Calculated properties

monoclinic hafnium(IV) oxide, hafnium-site rhenium (ReHf), net spin 3 μB at charge 0 and 2 μB at charge -1 | DD-r2SCAN | ΔQ (0/-1) 1.52 amu^½ Å | max. atomic displacement, 0/-1 0.14 angstrom